First-principles data

kinetic Monte Carlo on BEEF-vdW (Quantum ESPRESSO) predicts that oxygen on W(110), after 300 L of O2 at 600 K has a coverage of adsorbed oxygen of 1 ML. PET-MAD (a learned potential) predicts that the Mo Σ3(112) GB with interstitial C (site 1) and substitutional S (small-volume site) in a 2× supercell has a ΔE_seg per defect of -0.876 eV, an EGB of -0.567 J m-2 and an excess free volume of 0.860 Å. PET-MAD (a learned potential) gives O hopping along Si²⁺-BH(for O)-Ge(for Si⁴⁺) at a Si(110)/SiO2 interface, model D (across 26: Si-O-Si 156°) an E_f (relative to the atom in c-Si) of -1.60 eV and an E_final − E_initial for the jump of 1.06 eV. kinetic Monte Carlo on the mean of r2SCAN and BEEF-vdW predicts that O/Rh(111) (30 L O2 at 300 K) has a coverage of adsorbed oxygen of 0.36 ML. HSE06 (CP2K, on a learned potential's structure, mesh: 2) gives Pb hopping along Si⁰-Si³⁺-O at a Si(001)/SiO2 interface, model A (entry 5: Si-Si 2.33 Å, Si-O-Si 131°) at +3.0% strain an E_f (relative to the atom in c-Si) of 2.61 eV and an E_final − E_initial for the jump of 0.631 eV. r2SCAN (VASP, on a learned potential's structure, mesh: 2) predicts that N hopping along S(for O)-Al(for Si⁴⁺)-O at a Si(110)/SiO2 interface, model A (around 29: Si-O-Si 143° and 157°) at -1.2% strain has an E_f (relative to the atom in c-Si) of 0.942 eV and an E_final − E_initial for the jump of 2.82 eV. PET-MAD (a learned potential) gives O2 on W(110) capped with one atomic layer of Os at 3/4 ML O coverage an Ea for O2 dissociation of 0.00 eV and a dissociative adsorption energy of O2 of -5.43 eV. r2SCAN meta-GGA predicts that the Ga dopant occupying Si site 1 in layer 3 of an amorphous Ti0.50(Si,Ge)0.50 contact to Si0.5Ge0.5 (2 Ge and 2 Si nearest neighbors, sample 3) has an extra volume due to the impurity atom of -4.83 Å3, a residual energy after dopant removal of 0.0012 eV and a residual volume change after dopant removal (absolute value) of 0.19 Å3. a tunnelling model on HSE06+SOC predicts that the B dopant occupying Si site 2 in layer 3 of an amorphous Ti0.62(Si,Ge)0.38 contact to Si0.5Ge0.5 (2 Ge and 2 Si nearest neighbors, sample 1) has a log₁₀ of the contact resistance-area product in Ω·cm² of -9.29. PET-MAD (a learned potential) predicts that the Mo Σ3(111) grain boundary with S substituted at the loose site has a ΔE_seg per defect of -2.27 eV and an excess free volume of 0.889 Å. PET-MAD (a learned potential) gives a Σ = 5 (100) twist boundary in Mo an EGB of 2.10 J m-2 and an excess free volume of 0.124 Å. HSE06+SOC (our DFT code) gives substitutional Sn on Si site 10, coordinated by 4 Ti and 3 Si, on the film side of the interface between Si and amorphous Ti0.50Si0.50 (wide sample 10) a segregation energy with respect to a bulk site of -0.526 eV and an electron SBH shift of -0.0285 eV. PET-MAD (a learned potential) gives a Σ27(115) grain boundary in Cu, second form, with Si in hole 1 and H in hole 2 a ΔE_seg per defect of 0.0714 eV, an EGB of 0.938 J m-2 and an excess free volume of 1.09 Å. the mean of r2SCAN and BEEF-vdW gives O/Zr(0001) an O chemisorption energy at 1/4 ML of -6.03 eV, an energy of adsorption of additional oxygen from 1/4 up to 1/2 monolayer coverage of -5.86 eV, a differential Ead of O (θ from 1/2 to 1 ML) of -5.22 eV, a perpendicular stretch frequency ν⊥ of O adatoms at 1/4 ML of 422 cm-1 and a swap energy of the two topmost layers of the oxygen-covered surface of 0.00 eV per atom. PET-MAD (a learned potential) gives a Σ17(410) grain boundary in Mo, second form, with C for its tight atom a ΔE_seg per defect of -2.58 eV, an EGB of 1.06 J m-2 and an excess free volume of 0.261 Å. r2SCAN (VASP, relaxed) gives silicon contacted by amorphous Ti0.50Si0.50 (wide sample 6) with the Si atom at site 5 of plane 1 (first neighbours: 1 Ti, 4 Si) replaced by Sb a segregation energy with respect to a bulk site of -0.535 eV, an electron SBH shift of -0.0819 eV and an extra volume due to the impurity atom of 7.89 Å3. r2SCAN (VASP, relaxed, spin orbit: False) predicts that In in a void on the film side of the a-Ti0.50Si0.50/Si interface (sample 4, site 1, coordinated by 2 Ti and 9 Si) has a segregation energy with respect to a bulk site of -0.693 eV, an electron SBH shift of 0.00118 eV and an extra volume due to the impurity atom of 12.8 Å3. the mean of r2SCAN and BEEF-vdW gives atomic oxygen on the Pt monolayer supported on Ir(111) at a strain of +2% an O chemisorption energy at 1/4 ML of -0.79 eV, an energy of adsorption of additional oxygen from 1/4 up to 1/2 monolayer coverage of -0.338 eV, a differential Ead of O (θ from 1/2 to 1 ML) of 0.687 eV, a work function change at 1/4 ML of 0.39 eV, a perpendicular stretch frequency ν⊥ of O adatoms at 1/4 ML of 446 cm-1 and a swap energy of the two topmost layers of the oxygen-covered surface of -0.038 eV per atom. PET-MAD (a learned potential) gives a Σ9(221) grain boundary in Cu with C in hole 1 and C for its roomy atom and S for its tight atom a ΔE_seg per defect of -0.752 eV, an EGB of -1.01 J m-2 and an excess free volume of 1.73 Å. MP2 (PySCF) predicts that the insertion of GaBr into the H3Si–SnH3 bond has an E(TS) − E(separated reactants) for insertion of 113.31 kJ mol⁻¹ and an energy of reaction of -34.73 kJ mol⁻¹. a tunnelling model on r2SCAN (VASP, unrelaxed) predicts that S for Si in plane 1 (site 7, with 4 Ti and 3 Si as neighbours) at a contact of amorphous Ti0.50Si0.50 on Si, wide sample 4 has a log₁₀ of the contact resistance-area product in Ω·cm² of -9.38. PET-MAD (a learned potential, grain ang: 15, relaxed ang: 10) gives a Σ9(221) grain boundary in Rh with substitutional Cl at both the loose and tight sites a ΔE_seg per defect of -1.60 eV, an EGB of -1.22 J m-2 and an excess free volume of 1.65 Å. PET-MAD (a learned potential) gives a Σ13(134) Rh grain boundary with Si at interstitial site 1 a ΔE_seg per defect of -1.29 eV and an excess free volume of 0.535 Å. r2SCAN (VASP, unrelaxed) gives the arsenic impurity occupying silicon site 2 in plane 4, surrounded by 4 Si, at an amorphous Co0.50Si0.50 contact on silicon (sample 2) a segregation energy with respect to a bulk site of -0.593 eV and an electron SBH shift of -0.899 eV.